| Compound | Symmetry | System | Method | Result |
|---|---|---|---|---|
| 2H-AlN | - | Pt replacing Al, charge -2, spin 1/2, about C1 symmetry, nucleus: Al with 4 N at 1.88 to 1.89 Å, 5.08 Å from the atom with the most spin | HSE06 hybrid DFT | e²qQ/h of ²⁷Al 0.21 MHz; net unpaired spin inside the atomic Voronoi polyhedron 0.003 electrons; s contribution to the site's PAW-sphere spin magnetisation 0.001 electrons; site-projected net spin of p character (PAW sphere) 0.002 electrons |
| alpha-Al2O3 | R-3c, No. 167 | defect pair of Zn replacing Al and an Al-site vacancy, charge -2, spin 1, about C1 symmetry, nucleus: Al with 6 O at 1.83 to 1.96 Å, 4.66 Å from the atom with the most spin | DD-PBE0 on HSE06 geometries | e²qQ/h of ²⁷Al -2.88 MHz; net unpaired spin inside the atomic Voronoi polyhedron -0.004 electrons |